{"compound": "Y3RuGe3", "space_group": "C2/m, #12", "method": "r²SCAN", "electrons per atom (filled shells, Y 4d)": 2.1, "band centre from the Fermi level (filled shells, Y 4d) [eV]": -2.08, "electrons per atom (filled shells, Ru 4d)": 7.5, "band centre from the Fermi level (filled shells, Ru 4d) [eV]": -2.21, "electrons per atom (filled shells, Ge 4s)": 1.3, "band centre from the Fermi level (filled shells, Ge 4s) [eV]": -8.78}
{"compound": "ZrRhIrAl", "space_group": "F-43m, #216", "method": "r²SCAN", "electrons per atom (filled shells, Zr 4d)": 2.9, "band centre from the Fermi level (filled shells, Zr 4d) [eV]": -3.81, "electrons per atom (filled shells, Rh 4d)": 8.4, "band centre from the Fermi level (filled shells, Rh 4d) [eV]": -3.29, "electrons per atom (filled shells, Ir 5d)": 8.0, "band centre from the Fermi level (filled shells, Ir 5d) [eV]": -3.61}
{"compound": "Bi", "space_group": "Cmcm, #63", "method": "r2SCAN+rVV10", "electrons per atom (filled shells, Bi 6s)": 1.9, "band centre from the Fermi level (filled shells, Bi 6s) [eV]": -10.71, "electrons per atom (filled shells, Bi 6p)": 3.1, "band centre from the Fermi level (filled shells, Bi 6p) [eV]": -2.50}
{"compound": "SrSn2", "space_group": "R-3m, #166", "method": "r²SCAN", "electrons per atom (filled shells, Sn 5s)": 1.5, "band centre from the Fermi level (filled shells, Sn 5s) [eV]": -7.59, "electrons per atom (filled shells, Sn 5p)": 3.1, "band centre from the Fermi level (filled shells, Sn 5p) [eV]": -2.59}
{"compound": "BaSrMgAsP", "space_group": "Cmc21, #36", "method": "r2SCAN+rVV10", "electrons per atom (filled shells, P 3p)": 5.0, "band centre from the valence band top (filled shells, P 3p) [eV]": -1.16}
{"compound": "SrAg2MnS4", "space_group": "I-42m, #121", "method": "r²SCAN", "electrons per atom (filled shells, Ag 4d)": 9.7, "band centre from the Fermi level (filled shells, Ag 4d) [eV]": -4.12, "electrons per atom (filled shells, Mn 3d)": 5.3, "band centre from the Fermi level (filled shells, Mn 3d) [eV]": -2.85, "electrons per atom (filled shells, S 3p)": 5.0, "band centre from the Fermi level (filled shells, S 3p) [eV]": -2.92}
{"compound": "BaPdZn2Ga", "space_group": "Imm2, #44", "method": "r²SCAN", "electrons per atom (filled shells, Ga 4s)": 1.6, "band centre from the Fermi level (filled shells, Ga 4s) [eV]": -6.13, "electrons per atom (filled shells, Ga 4p)": 2.9, "band centre from the Fermi level (filled shells, Ga 4p) [eV]": -2.15}
{"compound": "FeCrIrO6", "space_group": "P-31c, #163", "method": "r2SCAN+U", "electrons per atom (filled shells, Fe 3d)": 5.6, "band centre from the Fermi level (filled shells, Fe 3d) [eV]": -6.69, "electrons per atom (filled shells, Cr 3d)": 4.0, "band centre from the Fermi level (filled shells, Cr 3d) [eV]": -2.79, "electrons per atom (filled shells, Ir 5d)": 6.2, "band centre from the Fermi level (filled shells, Ir 5d) [eV]": -5.02}
{"compound": "EuSbO2Br", "space_group": "Cmcm", "method": "r²SCAN", "electrons per atom (filled shells, Sb 5p)": 1.6, "band centre from the valence band top (filled shells, Sb 5p) [eV]": -6.53, "electrons per atom (filled shells, O 2p)": 4.8, "band centre from the valence band top (filled shells, O 2p) [eV]": -6.04, "electrons per atom (filled shells, Br 4p)": 5.4, "band centre from the valence band top (filled shells, Br 4p) [eV]": -5.23}
{"compound": "C18H12O14Y2", "space_group": "P-1, #2", "method": "r2SCAN+rVV10", "electrons per atom (filled shells, O 2p)": 4.7, "band centre from the valence band top (filled shells, O 2p) [eV]": -3.31}
{"compound": "LaCeI5", "space_group": "P21/m, #11", "method": "r2SCAN+rVV10", "electrons per atom (filled shells, I 5p)": 5.2, "band centre from the valence band top (filled shells, I 5p) [eV]": -3.77}
{"compound": "Y2NpPuO8", "space_group": "P-1, #2", "method": "r2SCAN+U", "electrons per atom (filled shells, Y 4d)": 1.1, "band centre from the valence band top (filled shells, Y 4d) [eV]": -3.38, "electrons per atom (filled shells, Np 6d)": 1.5, "band centre from the valence band top (filled shells, Np 6d) [eV]": -4.04, "electrons per atom (filled shells, Np 5f)": 3.6, "band centre from the valence band top (filled shells, Np 5f) [eV]": -1.60}
{"compound": "Ba6Bi2P", "space_group": "P21/c, #14", "method": "r2SCAN+rVV10", "electrons per atom (filled shells, Ba 5p)": 6.0, "band centre from the Fermi level (filled shells, Ba 5p) [eV]": -14.43, "electrons per atom (filled shells, Bi 6s)": 1.9, "band centre from the Fermi level (filled shells, Bi 6s) [eV]": -10.35, "electrons per atom (filled shells, Bi 6p)": 4.9, "band centre from the Fermi level (filled shells, Bi 6p) [eV]": -1.87}
{"compound": "Heusler LuAu2In", "method": "r²SCAN", "electrons per atom (filled shells, In 5s)": 1.2, "band centre from the Fermi level (filled shells, In 5s) [eV]": -6.14, "electrons per atom (filled shells, In 5p)": 2.5, "band centre from the Fermi level (filled shells, In 5p) [eV]": -3.40}
{"compound": "TiCuGaGe", "space_group": "P4/nmm, #129", "method": "r²SCAN", "electrons per atom (filled shells, Ti 3d)": 3.0, "band centre from the Fermi level (filled shells, Ti 3d) [eV]": -1.79, "electrons per atom (filled shells, Cu 3d)": 9.7, "band centre from the Fermi level (filled shells, Cu 3d) [eV]": -3.57, "electrons per atom (filled shells, Ga 4s)": 1.1, "band centre from the Fermi level (filled shells, Ga 4s) [eV]": -6.25}
{"compound": "C10H8BiCl3N2", "space_group": "P-1, #2", "method": "r2SCAN+rVV10", "electrons per atom (filled shells, Bi 6p)": 1.5, "band centre from the valence band top (filled shells, Bi 6p) [eV]": -3.00, "electrons per atom (filled shells, C 2p)": 2.8, "band centre from the valence band top (filled shells, C 2p) [eV]": -4.93, "electrons per atom (filled shells, Cl 3p)": 5.5, "band centre from the valence band top (filled shells, Cl 3p) [eV]": -1.50}
{"compound": "Sr2Cu3ZnGa4", "space_group": "P-4m2, #115", "method": "r²SCAN", "electrons per atom (filled shells, Cu 3d)": 9.7, "band centre from the Fermi level (filled shells, Cu 3d) [eV]": -3.17, "electrons per atom (filled shells, Zn 3d)": 9.9, "band centre from the Fermi level (filled shells, Zn 3d) [eV]": -7.46, "electrons per atom (filled shells, Ga 4s)": 1.5, "band centre from the Fermi level (filled shells, Ga 4s) [eV]": -6.16}
{"compound": "CaYAgAu", "space_group": "F-43m, #216", "method": "r²SCAN", "electrons per atom (filled shells, Y 4d)": 2.3, "band centre from the Fermi level (filled shells, Y 4d) [eV]": -2.02, "electrons per atom (filled shells, Ag 4d)": 9.8, "band centre from the Fermi level (filled shells, Ag 4d) [eV]": -5.21, "electrons per atom (filled shells, Au 5d)": 9.7, "band centre from the Fermi level (filled shells, Au 5d) [eV]": -4.82}
{"compound": "LaAuAl4Ge2", "space_group": "R-3m, #166", "method": "r²SCAN", "electrons per atom (filled shells, Al 3p)": 2.0, "band centre from the Fermi level (filled shells, Al 3p) [eV]": -4.38, "electrons per atom (filled shells, Ge 4s)": 1.3, "band centre from the Fermi level (filled shells, Ge 4s) [eV]": -9.13, "electrons per atom (filled shells, Ge 4p)": 3.1, "band centre from the Fermi level (filled shells, Ge 4p) [eV]": -3.15}
{"compound": "Zr4PN2S", "space_group": "P-6m2", "method": "r²SCAN", "electrons per atom (filled shells, Zr 4d)": 2.8, "band centre from the Fermi level (filled shells, Zr 4d) [eV]": -3.61, "electrons per atom (filled shells, P 3p)": 3.8, "band centre from the Fermi level (filled shells, P 3p) [eV]": -3.57, "electrons per atom (filled shells, N 2p)": 4.1, "band centre from the Fermi level (filled shells, N 2p) [eV]": -5.46}
{"compound": "SrNiPdO4", "space_group": "Imma, #74", "method": "r2SCAN+U", "electrons per atom (filled shells, Ni 3d)": 8.2, "band centre from the valence band top (filled shells, Ni 3d) [eV]": -3.30, "electrons per atom (filled shells, Pd 4d)": 7.9, "band centre from the valence band top (filled shells, Pd 4d) [eV]": -4.41, "electrons per atom (filled shells, O 2p)": 5.0, "band centre from the valence band top (filled shells, O 2p) [eV]": -3.43}
{"compound": "CrPd2Pt5", "space_group": "I4/mmm, #139", "method": "r²SCAN", "electrons per atom (filled shells, Cr 3d)": 4.8, "band centre from the Fermi level (filled shells, Cr 3d) [eV]": -2.23, "electrons per atom (filled shells, Pd 4d)": 9.3, "band centre from the Fermi level (filled shells, Pd 4d) [eV]": -2.68, "electrons per atom (filled shells, Pt 5d)": 8.9, "band centre from the Fermi level (filled shells, Pt 5d) [eV]": -3.52}
{"compound": "Pr2MoO6", "space_group": "I41/acd, #142", "method": "r²SCAN", "electrons per atom (filled shells, Pr 5d)": 1.2, "band centre from the valence band top (filled shells, Pr 5d) [eV]": -2.09, "electrons per atom (filled shells, Mo 4d)": 3.4, "band centre from the valence band top (filled shells, Mo 4d) [eV]": -4.72, "electrons per atom (filled shells, O 2p)": 4.8, "band centre from the valence band top (filled shells, O 2p) [eV]": -2.29}
{"compound": "Mg3Ga7", "space_group": "C2/m, #12", "method": "r²SCAN", "electrons per atom (filled shells, Ga 4s)": 1.3, "band centre from the Fermi level (filled shells, Ga 4s) [eV]": -5.70, "electrons per atom (filled shells, Ga 4p)": 2.3, "band centre from the Fermi level (filled shells, Ga 4p) [eV]": -3.79}